We ran hybrid DFT (HSE06) on the (001) orthorhombic Al1 P3 Si1 surface in Pnma (d_slab = 9.1 Å) and found that its calculated electronic band gap is 0.83 eV.

We ran DFT (LDA) on neutral Ti_i in tetragonal P2 Sc1 Ti2 Zr1 in I4mm (relative to the pure elements, supercell of 30 atoms) (remark: doubtful: it includes the strain energy of another functional's geometry) and found that its formation enthalpy is 4.29 eV.

We ran SCAN+rVV10 on tetragonal Au1 La1 Y1 Zn1 in P4mm (remark: doubtful: it includes the strain energy of another functional's geometry) and found that its formation energy per atom is -0.73 eV atom⁻¹.

When the (100) tetragonal Br1 O1 Sm1 surface in P4/nmm (d_slab = 5.8 Å) is calculated with DFT (PBEsol), the density of states N(E) averaged over approximately EF ± 0.2 eV is 2.449 states/eV per atom, the spin polarization P close to the Fermi level is 100 % and the maximum local spin moment is 5.034 Bohr magnetons.

When cubic Al1 Ni1 P1 in F-43m is calculated with DFT (r2SCAN), the density of states N(E) averaged over approximately EF ± 0.2 eV is 0.148 states/eV per atom.

We ran r2SCAN+SOC on the (100) tetragonal Sb3 Sc2 Y1 surface in I4/mmm (d_slab = 8.4 Å) and found that its density of states N(E) averaged over approximately EF ± 0.2 eV is 0.171 states/eV per atom.

We ran DFT (r2SCAN) on the (10-10) Na3As-type Na3P surface (d_slab = 17.1 Å) and found that its E_vac − EF is 3.01 eV.

When a neutral Ge interstitial in Si3CGe2 in Cm (36-atom cell, from the pure elements) is calculated with hybrid DFT (HSE06) (remark: doubtful: it includes the strain energy of another functional's geometry), the formation enthalpy is 3.12 eV.

When TiPdZnAl in F-43m is calculated with r2SCAN+SOC, the mean atomic volume is 14.8 Å3/atom.

When MnPd4Pt in C2/m is calculated with BLYP (remark: not the ground state), the calculated electronic band gap is 0.00 eV.

We ran hybrid DFT (HSE06) on the (001) monoclinic Cr1 Ge2 Li1 O6 surface in C2/c (d_slab = 10.2 Å) and found that its mean distance to the closest neighbouring atom is 1.759 Å, its height difference between the highest and lowest nuclei in the film is 9.573 Å and its shortest nearest-neighbor distance is 1.674 Å.

When neutral V_Ti in rhombohedral Na2 O6 Te1 Ti1 in R3 (40-atom simulation cell) is calculated with DFT (r2SCAN), the total magnetization of the cell is 4 Bohr magnetons and the maximum local spin moment is 0.691 Bohr magnetons.

We ran hybrid DFT (HSE06) on Si_Ga (site 1 of 3) in tetragonal Cu3 Ga4 Ge1 Sr2 in P-4m2 (Si doping level: 6.25%) and found that its density of states N(E) averaged over approximately EF ± 0.4 eV is 0.314 states/eV per atom.

We ran r2SCAN+rVV10 on Ni substituting for Cu in YCu6O8Cl in Fm-3m (1 in 12) and found that its density of states N(E) averaged over approximately EF ± 0.4 eV is 0.461 states/eV per atom.

When the (110) surface of Au4Ag3Al in P4/mmm (6.3 Å film) is calculated with optB88-vdW (remark: doubtful), the density of states N(E) averaged over approximately EF ± 0.2 eV is 0.315 states/eV per atom.

When rhombohedral C7 Hf2 Zr5 in R-3m is calculated with DFT (r2SCAN), the a-axis lattice constant is 3.317 Å and the cell length c is 56.89 Å.